Computed values

Cd replacing Zn (Cd_Zn) in monoclinic SrZnOTe (P2_1) (substitution level 1/8) was studied in HSE, where its lattice parameter a equals 4.274 Å, its unit cell dimension b equals 6.452 Å, its lattice constant c equals 7.338 Å, its average bond length at the dopant site (2 nearest neighbors) equals 2.196 Å and its atomic volume change ΔΩ/Ω_0 equals 1.388 %.
K replacing vanadium (K_V) in B2 VRu (Pm-3m) (substitution level 1/16) was studied in r²SCAN, where its lattice parameter a equals 3.014 Å, its average bond length at the dopant site (8 nearest neighbors) equals 2.788 Å and its atomic volume change ΔΩ/Ω_0 equals 2.794 %.